Computed values

Compound; Space group; Case; Method; Result
Sc₃Ga; -; (101̄0) surface slab, ≈11 Å thick, Sc → Mg substitution at the outermost Sc sites; hybrid DFT (HSE06); electron work function 3.42 eV
monoclinic ordered AlP₀.₆As₀.₄(100) slab; C2; film thickness 17.6 Å; DFT (r2SCAN); γ_surf 1.62 J/m^2